First-principles data

NbMoN₂ (P-6m2, #187) | optB88-vdW (remark: doubtful) | density of states within about 0.4 eV of the Fermi energy: 0.475 states/eV per atom
TiPt₂Se₆ (P-3m1, #164), neutral titanium vacancy, simulation box of 36 atoms | PBE+D3(BJ) (remark: doubtful: the average over energy may be far from the value at the Fermi level itself, and can even change the other way) | density of states within about 0.4 eV of the Fermi energy: 0.299 states/eV per atom
RuNiAgAl2 (I4mm), Ir substituting for Ru, 1 in 5 | r²SCAN | density of states within about 0.4 eV of the Fermi energy: 0.395 states/eV per atom
Fe4CoPt2Ni (Cm) | LDA | density of states within about 0.4 eV of the Fermi energy: 0.978 states/eV per atom | spin polarization P close to the Fermi level: -25.95 % | maximum spin magnetic moment on a single atom: 2.689 μ_B
LaRu3Si2 (P6/mmm) | PBEsol | density of states within about 0.4 eV of the Fermi energy: 0.827 states/eV per atom
TaNb₂CN₂ (Pm, #6) | r²SCAN (remark: doubtful: the average over energy may be far from the value at the Fermi level itself, and can even change the other way) | density of states within about 0.4 eV of the Fermi energy: 0.231 states/eV per atom
Mn (Fm-3m, #225) | PBE | density of states within about 0.4 eV of the Fermi energy: 1.444 states/eV per atom
ordered Ga₂.₅Al₀.₅N₂P (P3m1, #156), neutral gallium vacancy (site 1 of 5), simulation box of 36 atoms | PW91 | density of states within about 0.4 eV of the Fermi energy: 0.093 states/eV per atom
AuAl (P21/m), (010) surface, 5.2 Å film | PBEsol | density of states within about 0.4 eV of the Fermi energy: 0.320 states/eV per atom
L11 PtAg (R-3m, #166), lithium atom occupying a silver lattice site, dopant: Li, 6.25% | LAK | density of states within about 0.4 eV of the Fermi energy: 0.422 states/eV per atom
blue gold (AuIn₂) | PW91 | density of states within about 0.4 eV of the Fermi energy: 0.340 states/eV per atom
CoIr (P4/mmm, #123) | PBE | density of states within about 0.4 eV of the Fermi energy: 1.394 states/eV per atom | spin polarization P close to the Fermi level: -7.09 % | maximum spin magnetic moment on a single atom: 1.135 μ_B